Calculated properties

C2H5* on Mo(110) with C5H5 preadsorbed at 2.3 nm⁻², 1.75 nm² cell
functional: rev-vdW-DF2
smallest bond length between C of the adsorbate and Mo of the surface: 2.26 Å
smallest bond length between H of the adsorbate and Mo of the surface: 2.08 Å
longest intra-adsorbate C-H bond length: 1.16 Å
d(C–C) in the adsorbate: 1.52 Å